Simulation summary

| Compound | Symmetry | Case | Theory | Remark | Maximum zone-center phonon frequency (no LO-TO splitting) [cm-1] |
|---|---|---|---|---|---|
| Be1 Mg2 Te5 Zn2 | R3m | +2.4% axial strain along [1-100] at fixed cross-section | PBEsol | without LO-TO splitting | 464 |